First-principles data

RhCl(CO)* dissociation into RhCl* and CO* on O-precovered Rh(211) (15.0 O/nm²), periodic surface cell of 1.07 square nanometres; RPBE//rev-vdW-DF2 (remark: the surface itself rearranges; the layer rearranges into a higher form than its reference, and a lower one may exist; the search may have missed a lower arrangement of the layer); activation barrier from the adsorbed reactant: 2.30 eV
surface reaction IrF₆_ads → IrF₅_ads + F_ads on Ir(211) with 3.7 × 10¹⁴ cm⁻² of preadsorbed B, periodic surface cell of 1.09 square nanometres; rev-vdW-DF2 (remark: this method missed its lab check on clean surfaces' barriers; further bonds break past the saddle); activation barrier from the adsorbed reactant: 0.11 eV; energy of the transition state relative to the gas-phase reactant: -4.12 eV